- AgBiTe2 (space group P3m1): r2SCAN+rVV10 density 7.32 g/cc, E_coh 2.85 eV atom⁻¹; vs observed: AgBiTe2 (phase not stated): density = 8.14 g/cm³ (X-ray density)
- Cs4NiO5 (space group P-1): r2SCAN+U density 4.52 g/cc, energy above the convex hull of competing phases 17 meV atom⁻¹
- LaBO3 (space group P212121): GGA-PBE density 5.54 g/cc, energy above the convex hull of competing phases 74 meV atom⁻¹, E_coh 6.98 eV atom⁻¹; vs observed: LaBO3 (high-temperature monoclinic, P21/m): density = 5.12 g/cm³ (X-ray density)
- CuMnInTe3 (space group Cm): r2SCAN meta-GGA density 5.56 g/cc, energy above the convex hull of competing phases 15 meV atom⁻¹, E_coh 3.15 eV atom⁻¹